Calculated properties

| Compound | Space group | Functional | Result |
|---|---|---|---|
| K3NdTb2Te6 | C2/m | r²SCAN+rVV10 | volume per atom 36 Å³/atom |
| Co3TeO8 | #166 | r²SCAN+U | Js 0.088 T; DOS spin polarization at EF -100 % |
| ZrTaMoIr | #216 | r2SCAN | absorptive part of the interband relative permittivity at 3 eV 28; absorptive part of the interband relative permittivity at 5 eV 14 |
| CsNbBr3Cl3 | #160 | r²SCAN+rVV10 | calculated direct band gap 1.82 eV |